Computed values

- ordered YSc0.5In0.5N2 (R3m): PET-MAD-S 1.6+D3(BJ) (machine-learned potential) shear modulus (Hill average) 108.3 GPa, Young's modulus (Hill average) 267.8 GPa, elastic constant C11 329.5 GPa, elastic constant C12 95.95 GPa, elastic constant C13 82.79 GPa, elastic constant C33 340.9 GPa
- Cd4SeS2Te (Pm): Stillinger-Weber (force field) shear modulus (Hill average) 31.12 GPa, Young's modulus (Hill average) 78.26 GPa, highest zone-centre vibration of the computed cell 355.4 cm⁻¹, energy of mixing from Cd4S3Te and Cd4Se3Te in the Amm2 structure 4.109 meV/atom, Poisson's ratio (Hill average) 0.257, longitudinal speed of sound in a polycrystal 4.198 km/s
- ZnGePAs (R3m): SevenNet-0 (machine-learned potential) shear modulus (Hill average) 12.69 GPa, Young's modulus (Hill average) 35.47 GPa, elastic constant C11 65.00 GPa, elastic constant C12 49.68 GPa, elastic constant C13 47.60 GPa, elastic constant C33 115.9 GPa
- K2Na2PCl (Pmn21): DFT (PBEsol) shear modulus (Hill average) 7.66 GPa, Young's modulus (Hill average) 19.76 GPa, Poisson's ratio (Hill average) 0.290, longitudinal speed of sound in a polycrystal 3.716 km/s, transverse speed of sound in a polycrystal 2.022 km/s, elastic Debye temperature 220.8 K
- B1 zirconium carbide: PET-OMAD-S (machine-learned potential) shear modulus (Hill average) 141.1 GPa, Young's modulus (Hill average) 351.3 GPa, elastic constant C11 493.0 GPa, elastic constant C12 97.92 GPa, elastic constant C44 112.3 GPa, Poisson's ratio (Hill average) 0.245 [experiment: shear modulus = 172 GPa (single crystal, 298 K), Young's modulus = 380 GPa (face-centred cubic, 293 K), C11 = 472 GPa (cubic, single crystal, 298 K), C12 = 100 GPa (rock salt (B1)), C44 = 160 GPa (rock salt (B1)), Poisson's ratio = 0.191]
- Pt2O2SeS (Pm): rVV10 shear modulus (Hill average) 44.51 GPa, Young's modulus (Hill average) 113.1 GPa, energy of mixing from PtOSe and PtOS in the P3m1 structure 0.009 meV/atom
- GeSSe (P3m1): PET-OMat-S+D3(BJ) (machine-learned potential) shear modulus (Hill average) 16.97 GPa, Young's modulus (Hill average) 44.08 GPa, elastic constant C11 113.0 GPa, elastic constant C12 44.49 GPa, elastic constant C13 17.61 GPa, elastic constant C33 28.90 GPa
- chalcopyrite copper indium telluride: CHGNet 0.3.0 (machine-learned potential) shear modulus (Hill average) 1.67 GPa, Young's modulus (Hill average) 4.94 GPa, elastic constant C11 43.70 GPa, elastic constant C12 41.64 GPa, elastic constant C13 39.88 GPa, elastic constant C33 41.94 GPa [experiment: Young's modulus = 64 GPa (chalcopyrite, ultrasound)]
- TiVGe4 (F222): SevenNet-l3i5 (machine-learned potential) shear modulus (Hill average) 52.12 GPa, Young's modulus (Hill average) 135.5 GPa, Poisson's ratio (Hill average) 0.300, longitudinal speed of sound in a polycrystal 5.123 km/s, transverse speed of sound in a polycrystal 2.740 km/s, elastic Debye temperature 365.3 K
- ScAlGa2O6 (Cm): MACE-MPA-0 (machine-learned potential) shear modulus (Hill average) 35.82 GPa, Young's modulus (Hill average) 98.80 GPa, highest zone-centre vibration of the computed cell 727.4 cm⁻¹, energy of mixing from ScGa3O6 and ScAl3O6 in the Cm structure -7.921 meV/atom, Poisson's ratio (Hill average) 0.379, longitudinal speed of sound in a polycrystal 6.211 km/s
- SrInAs (P3m1): SevenNet-l3i5 (machine-learned potential) shear modulus (Hill average) 13.11 GPa, Young's modulus (Hill average) 34.30 GPa, elastic constant C11 56.83 GPa, elastic constant C12 23.94 GPa, elastic constant C13 20.68 GPa, elastic constant C33 34.56 GPa
- ordered Zr0.25Ti0.75Si (Pm): PET-OMAD-S (machine-learned potential) shear modulus (Hill average) 94.29 GPa, Young's modulus (Hill average) 231.8 GPa
- In4AlGaAs6 (Cm): PET-MAD-S 1.6+D3(BJ) (machine-learned potential) shear modulus (Hill average) 29.76 GPa, Young's modulus (Hill average) 76.71 GPa, highest zone-centre vibration of the computed cell 345.7 cm⁻¹, energy of mixing from In2GaAs3 and In2AlAs3 in the Cm structure 0.386 meV/atom, Poisson's ratio (Hill average) 0.289, Vickers hardness (empirical estimate) 4.494 GPa
- ScBi2AlO6 (R3): MACE-MPA-0 (machine-learned potential) shear modulus (Hill average) 50.63 GPa, Young's modulus (Hill average) 128.7 GPa, elastic constant C11 210.1 GPa, elastic constant C12 92.80 GPa, elastic constant C13 30.13 GPa, elastic constant C33 148.8 GPa
- Ni2CuSn (Cmcm): MACE-MPA-0 (machine-learned potential) shear modulus (Hill average) 54.12 GPa, Young's modulus (Hill average) 144.4 GPa
- SnGe2O6 (C2): DFT-LDA shear modulus (Hill average) 16.67 GPa, Young's modulus (Hill average) 43.46 GPa, highest zone-centre vibration of the computed cell 871.2 cm⁻¹, Poisson's ratio (Hill average) 0.304, longitudinal speed of sound in a polycrystal 3.496 km/s, transverse speed of sound in a polycrystal 1.856 km/s
- Ru3AlSi2 (P-3m1): DFT (PBEsol) shear modulus (Hill average) 126.4 GPa, Young's modulus (Hill average) 326.8 GPa, highest zone-centre vibration of the computed cell 356.5 cm⁻¹, resistivity times mean free path, ρλ (mean over directions) 12.42 10⁻¹⁶ Ω m², resistivity times mean free path, ρλ (in the basal plane) 12.48 10⁻¹⁶ Ω m², resistivity times mean free path, ρλ (along c) 12.30 10⁻¹⁶ Ω m²
- ordered GeTe0.25S0.75 (R3m): MACE-MPA-0 (machine-learned potential) shear modulus (Hill average) 8.09 GPa, Young's modulus (Hill average) 20.83 GPa, elastic constant C11 46.70 GPa, elastic constant C12 12.40 GPa, elastic constant C13 10.62 GPa, elastic constant C33 13.83 GPa
- Co3NiAg4Cu8 (P3m1): PET-OMat-S (machine-learned potential) shear modulus (Hill average) 46.07 GPa, Young's modulus (Hill average) 123.8 GPa, elastic constant C11 207.7 GPa, elastic constant C12 117.5 GPa, elastic constant C13 81.79 GPa, elastic constant C33 213.1 GPa
- In3NPAs (Cm): MACE-MPA-0+D3(BJ) (machine-learned potential) shear modulus (Hill average) 26.30 GPa, Young's modulus (Hill average) 70.74 GPa, Poisson's ratio (Hill average) 0.345, Vickers hardness (empirical estimate) 3.971 GPa, longitudinal speed of sound in a polycrystal 4.407 km/s, transverse speed of sound in a polycrystal 2.143 km/s
- Ta2NbGe6 (C222): MACE-MPA-0 (machine-learned potential) shear modulus (Hill average) 116.3 GPa, Young's modulus (Hill average) 288.5 GPa, Poisson's ratio (Hill average) 0.240, longitudinal speed of sound in a polycrystal 5.796 km/s, transverse speed of sound in a polycrystal 3.390 km/s, elastic Debye temperature 442.0 K
- NaLi2Ga3S3Se3 (P31m): MACE-MPA-0 (machine-learned potential) shear modulus (Hill average) 20.50 GPa, Young's modulus (Hill average) 53.59 GPa, highest zone-centre vibration of the computed cell 278.4 cm⁻¹, energy of mixing from LiGaSSe and NaGaSSe in the P3m1 structure 10.91 meV/atom, Poisson's ratio (Hill average) 0.307, longitudinal speed of sound in a polycrystal 4.178 km/s
- cadmium selenide (CdSe) (Fm-3m): PET-OMAD-S (machine-learned potential) shear modulus (Hill average) 30.33 GPa, Young's modulus (Hill average) 78.92 GPa, elastic constant C11 123.9 GPa, elastic constant C12 37.20 GPa, elastic constant C44 23.80 GPa, Poisson's ratio (Hill average) 0.301 [experiment: CdSe (P63mc): shear modulus = 15.3 GPa, Young's modulus = 50 GPa, Poisson's ratio = 0.37]
- NaTlGa2Te4 (I422): vdW-DF-cx shear modulus (Hill average) 19.04 GPa, Young's modulus (Hill average) 48.17 GPa, highest zone-centre vibration of the computed cell 227.1 cm⁻¹, energy of mixing from TlGaTe2 and NaGaTe2 in the I4/mcm structure -4.324 meV/atom, Poisson's ratio (Hill average) 0.265, longitudinal speed of sound in a polycrystal 3.089 km/s